Simulation summary

Task: estimate the TPSS result for Sc8YGaN10 (P2/m) (remark: doubtful: it includes the strain energy of another functional's geometry).
Answer: formation energy per atom -1.8 eV atom⁻¹

Q: What does GGA-PBEsol give for AlIn5P2As3Sb (Cm)?
A: The formation energy per atom is -0.2 eV atom⁻¹.